Simulation summary

compound, space group, case, theory, remark, result
stannite Cu2HgSnTe4, -, "Mn substituting for Hg, on 1 of 4 sublattice sites", DFT (PBEsol), -, total magnetization of the cell 4.991 Bohr magnetons; largest local spin magnetic moment μ_spin 4.155 Bohr magnetons
CsLaSTe, P1, -, hybrid DFT (HSE06), -, ΔH_mix relative to CsLaS2 (R-3m) and CsLaTe2 (R-3m) 25.58 meV/atom
Ni5Pt3(11-20) surface, R3m, thickness t = 6.6 Å, DFT (PBEsol), -, electronic DOS in a window of about ±0.2 eV centered on the Fermi energy 1.719 states/eV per atom; spin polarization near the Fermi level -60.04 %; largest local spin magnetic moment μ_spin 0.882 Bohr magnetons
AsCoTe, P2_13, "S substituting for As, on 1 of 16 sublattice sites", DFT (PBEsol), -, substitution energy E_sub -0.09 eV
Cl6CsMnV, P312, -, DFT (r2SCAN), -, largest local spin magnetic moment μ_spin 4.525 Bohr magnetons
HgGa4Sb4Te, R3m, "(11-20) surface, 4.4 Å film", DFT (r2SCAN), -, conduction band minimum below the vacuum level 3.88 eV
K2ScRuO6, Fm-3m, "neutral Sc-on-K antisite, 40-atom cell, from the pure elements", SevenNet-l3i5 (machine-learned potential), -, E_f -6.04 eV
Sc4GeC2Bi, P-6m2, "B substituting for C, 1 in 8", vdW-DF2, doubtful: it includes the strain energy of another functional's geometry, substitution energy E_sub 1.52 eV
Cu2HfSc3, P4/mmm, "neutral missing Cu atom, periodic cell with 24 atoms", DFT (PBEsol), -, electronic DOS in a window of about ±0.4 eV centered on the Fermi energy 1.086 states/eV per atom
HfSn2GeO8, P-4m2, "neutral O vacancy (next to 1 Hf and 2 Sn), 24-atom cell", DD-r2SCANH, -, calculated maximum bandgap in the neighbourhood of the Fermi energy 3.964 eV; calculated HOMO-LUMO gap 3.964 eV
Co2Pt, I4/mmm, -, BEEF-vdW, -, total magnetic moment per atom 1.25 μB per atom
HfO6V2, C2/m, -, DFT (PBEsol), -, calculated HOMO-LUMO gap 0.090 eV
Rh5Zn, -, "(101) surface slab, ~10 Å thick ({331} of the parent cubic lattice), outermost Rh replaced by Ir", HSE12s, -, electronic DOS in a window of about ±0.2 eV centered on the Fermi energy 0.798 states/eV per atom
MoO2Cl2, -, sheet, N12, -, E_vac − E_VBM 8.04 eV
AgS3ScSn(010) surface, Cmcm, thickness t = 13.7 Å, GAM, -, conduction band minimum below the vacuum level 3.98 eV
SnGe2Se2Te, Cmc21, "(110) surface, 11.4 Å film", DFT (LDA), -, calculated electronic band gap 0.82 eV
AsCrSe(001) surface, P2_13, thickness t = 12.1 Å, mBEEF, doubtful: it includes the strain energy of another functional's geometry, γ_surf 0.70 J/m2
Hf3Pd4Ge2Si2, C2/m, "Ta substituting for Hf (13-fold site), 1 in 9", hybrid DFT (HSE06), -, electronic DOS in a window of about ±0.4 eV centered on the Fermi energy 0.259 states/eV per atom
BaCoO8V2(10-10) surface, P-3, thickness t = 8.9 Å, DFT (PBEsol), -, electronic DOS in a window of about ±0.2 eV centered on the Fermi energy 0.424 states/eV per atom; spin polarization near the Fermi level -99.45 %; largest local spin magnetic moment μ_spin 0.670 Bohr magnetons
CoNbP(10-10) surface, P-62m, thickness t = 20.8 Å, hybrid DFT (HSE06), doubtful: it includes the strain energy of another functional's geometry, γ_surf 2.91 J/m2
GaPt2Sc2, -, "(100) surface slab, around 8 Å in thickness, indices relative to the ordered structure's axes, outermost Ga exchanged for In", DFT (r2SCAN), -, electronic DOS in a window of about ±0.2 eV centered on the Fermi energy 0.628 states/eV per atom
Sr4Zn, I4/m, -, BEEF-vdW, -, electronic DOS in a window of about ±0.2 eV centered on the Fermi energy 1.239 states/eV per atom
Mo4ReS9Te, Cm, "sheet, 2 layers", rVV10, -, total magnetic moment per atom 0.02 μB per atom
IrB, -, "(100) film, about 8 Å thick, with Rh for the outermost Ir", TM, -, vacuum work function 5.02 eV
CGaNbTi, P6_3mc, -, DFT (r2SCAN), -, electronic DOS in a window of about ±0.4 eV centered on the Fermi energy 0.319 states/eV per atom
silver indium selenide (AgInSe2), R-3m, "Sc substituting for Ag, x_Sc = 14.3%", DFT (PBEsol), -, electronic DOS in a window of about ±0.4 eV centered on the Fermi energy 0.170 states/eV per atom
NiPt2Ta(100) surface, Pmmn, thickness t = 6.6 Å, DFT (PBEsol), -, electronic DOS in a window of about ±0.2 eV centered on the Fermi energy 0.480 states/eV per atom
La3Co3Bi, P63/m, "(0001) surface, 10.6 Å film", SevenNet-l3i5 (machine-learned potential), -, γ_surf 0.68 J/m2
FrAuSe, Cmcm, "(100) surface, 14.6 Å film", r2SCAN+D4, -, conduction band minimum below the vacuum level 2.17 eV
B5N3P2, R3m, "neutral P-on-N antisite (site 1 of 3), 40-atom cell", DFT (PBEsol), -, electronic DOS in a window of about ±0.4 eV centered on the Fermi energy 0.044 states/eV per atom
Mo2NbTi, Fm-3m, "neutral missing Mo atom, periodic cell with 32 atoms", DFT (r2SCAN), -, electronic DOS in a window of about ±0.4 eV centered on the Fermi energy 1.155 states/eV per atom
Al4CuIr2, R-3m, -, DFT (PBEsol), -, electronic DOS in a window of about ±0.2 eV centered on the Fermi energy 0.256 states/eV per atom; Voigt–Reuss–Hill shear modulus 72.96 GPa; VRH-averaged elastic modulus E 191.6 GPa; elastic stiffness constant C11 294.9 GPa; elastic stiffness constant C12 138.0 GPa; elastic stiffness constant C13 101.8 GPa